DFT results

the pre-reactive complex for the oxidative addition reaction RuCl4 + NH3 → RuH(NH2)Cl4 in the gas phase (S = 0) was studied in ωB97M-V//ωB97X-D3(BJ) (remark: not checked against measurements; a ground state's spin is unsure), where its ΔH(298 K) relative to separated reactants equals -111.4 kJ mol⁻¹. the gas-phase reaction CH3N(CH3)CHCHN(CH3)CH3 → CH3N(CH3)CCH + HN(CH3)2 was studied in r2SCAN-D4//PBE0-D3(BJ) (remark: not checked against measurements), where its molar reaction enthalpy at 298 K equals 169.9 kJ mol⁻¹. Within r2SCAN-D4//ωB97X-D3(BJ), the gas-phase reaction HfCpCl3 + SiF(OSiH3)3 → HfCl3F + Si(OSiH3)3(cyclo[CHCHCHCHCH]) (second reactant: a molecular model of a fluoride; surface modeled: silica) (remark: not checked against measurements) is found to have a ΔH of reaction at 298 K of 106.1 kJ mol⁻¹. Within r2SCAN+rVV10, the reaction AsH2C(CH3)3(g) → AsHC(CH3)3* + H* (dissociative adsorption) at the two atoms of one dimer (bare Ge and bare Ge) on clean Ge(001)-2×1 (2.56 nm² cell) is found to have a length of the newly formed As-Ge bond in the product of 2.44 Å and a length of the newly formed H-Ge bond in the product of 1.54 Å. Within HSE06 on r2SCAN geometries, an H atom (neighbours Ga at 1.55 Å (which has 3 O); nearest O at 2.28 and 2.62 Å) at interstitial H (charge -1; as H on metal; nearest metals Ga at 1.6 Å, Ga at 2.4 Å, Ga at 2.6 Å, Ga at 2.9 Å and Ga at 2.9 Å) in amorphous form of Ga$_2$O$_3$ (remark: such values missed their lab check, which had only other elements; a learned potential made the glass; the structure isn't a minimum in HSE06; usually not the lowest form at this charge) is found to have a ²H C_Q of 0.078 MHz and an asymmetry parameter of the nuclear quadrupole interaction of 0.09. the gas-phase dissociative electron attachment e⁻ + MoCl2(NCMe) → MoCl(NCMe) + Cl⁻ (NCMe: acetonitrile) was studied in r2SCAN-D4//ωB97X-D3(BJ) (remark: not checked against measurements; a ground state's spin is unsure), where its thermochemical threshold E$_{th}$(0 K) equals 0.78 eV. An O atom (bonded to 1 Ga and 3 Zn at 1.87 to 2.13 Å) in amorphous InGaZnO_x (In/Ga/Zn molar ratio 1/3/6) (defect-free, quenched sample 4) was studied in HSE06 on r2SCAN geometries (remark: such values missed their lab check; a learned potential made the glass), where its C_Q(¹⁷O) equals 0.91 MHz. Within ωB97M-V//ωB97X-D3(BJ), the gas-phase dissociation Ti(OiPr)⁺ → Ti⁺ + OiPr (remark: not checked against measurements; unsure, as CCSD(T) disagrees) is found to have a ΔE of dissociation at 0 K of 4.56 eV. Within rev-vdW-DF2, MeNH2 adsorbed on bare Co(0001) (coverage 1.19 per nm², intact) (remark: the same calculation in r2SCAN+rVV10 missed its lab check) is found to have a ΔE$_{ads}$ (negative means binding) of -1.07 eV. The reaction O-H* + Zr(NMe2)4 → O-Zr(NMe2)3* + HNMe2 (Zr(NMe2)4 = tetrakis(dimethylamido)zirconium) at a full inhibitor layer of acetic acid (bound by AcOH + OH* → C2H3O2* + H2O; 3.4 per nm²), less one molecule per cell, on OH-terminated amorphous SiO$_2$ (4.1 OH nm⁻²) (1.45 nm² cell, gas at 10 Pa) was studied in transition-state theory on rev-vdW-DF2//r2SCAN+rVV10 (remark: not checked against measurements; one patch of a glass that a learned potential made; the slab has a lower form; with estimated vibrations), where its activation energy from the local Arrhenius slope for gaseous product desorption at 250 °C equals 0.63 eV and its log10 k$_{des}$ (k$_{des}$ in s⁻¹) for the gaseous product at 250 °C equals 11.3. Within transition-state theory on r2SCAN+rVV10, one H2 molecule in amorphous GeS$_2$ network (at one cell's bottleneck, centred 2.47 Å from the nearest atom of the undisturbed glass, closest contact H to S 2.48 Å) (remark: not checked against measurements; a learned potential made the glass; uncertain by an order of magnitude or more; a real film may be far more permeable) is found to have a log₁₀[P/(mol m⁻¹ s⁻¹ Pa⁻¹)] (that cell, dilute gas, 25 °C) of -17.0, a log₁₀[P/(mol m⁻¹ s⁻¹ Pa⁻¹)] (that cell, dilute gas, 200 °C) of -15.3 and a log₁₀[P/(mol m⁻¹ s⁻¹ Pa⁻¹)] (that cell, dilute gas, 400 °C) of -14.4. AlH(Me-amd)* decomposition to AlH* and Me-amd* on Ir(111) (Me-amd: N,N'-dimethylacetamidinate) was studied in harmonic transition-state theory on optB88-vdW//rev-vdW-DF2 (remark: the same calculation in rev-vdW-DF2 missed its lab check on barriers), where its common logarithm of the rate constant of the back reaction in s⁻¹ per site, at 300 °C and unit coverages equals 10.8. Intact adsorbed AlEt3 on TiN(111) slab capped by a complete O plane in place of the next N plane, with one O–H bond per three capping O atoms (coverage 1.08 per nm²) was studied in r2SCAN on r2SCAN+rVV10 geometries (remark: an idealized termination), where its work function after adsorption equals 4.51 eV. An O atom (bonded to 4 In; 3.36 Å from the defect) at interstitial H (charge -1; as a hydroxyl; nearest metals Ga at 2.5 Å, In at 2.6 Å, In at 2.9 Å, Ga at 2.9 Å and In at 3.0 Å) in amorphous InGaZnO4 of low density (5.24 g/cm³) was studied in r²SCAN (remark: such values missed their lab check; a learned potential made the glass; metals trap two of the electrons, and in HSE06 such forms are almost never as stable as charge +1; includes a lasting rearrangement of the glass; the sign means little, as η is near 1), where its C_Q(¹⁷O) equals 3.55 MHz and its asymmetry parameter of the nuclear quadrupole interaction equals 0.97. Within detailed balance with unit sticking on r2SCAN+rVV10//rev-vdW-DF2, SiBr$_3$I/MoSi$_2$(10-11) (hexagonal phase, Si termination) (remark: the same calculation in rev-vdW-DF2 missed its lab check on binding energies) is found to have a log₁₀ of the desorption rate coefficient in s⁻¹ at 200 °C of 11.4, a log₁₀ of the desorption rate coefficient in s⁻¹ at 300 °C of 12.3 and a log₁₀ of the desorption rate coefficient in s⁻¹ at 400 °C of 13.0. The (110) surface of RhAl (Pm-3m) (16.8 Å slab, relaxed in the 1×1 cell, cut between atomic planes 2.10 Å apart, with Rh and Al outermost on both sides, for the outermost Al atom) was studied in r²SCAN, where its outward displacement from the ideal bulk position equals 0.06 Å, its lateral atomic relaxation from the bulk-truncated position equals 0.00 Å, its Bader charge equals 1.62 e and its shortest Al-Rh interatomic distance equals 2.583 Å.